| crystal | case | theory | remark | mean ICOHP of the intact back bonds to Ge, Si before the modification (surface Ge bonded to 1 H of the added atoms) [eV] | mean ICOHP of the intact back bonds to Ge, Si after the modification (surface Ge bonded to 1 H of the added atoms) [eV] |
|---|---|---|---|---|---|
| Si0.5Ge0.5(100) with the buckled-dimer p(2×2) reconstruction, originally bare, with an adsorbed H density of 6.5 atoms nm⁻² | 1.23 nm² surface cell | r2SCAN+rVV10 | from a provisional projection; one random arrangement of the alloy | -4.74 | -5.16 |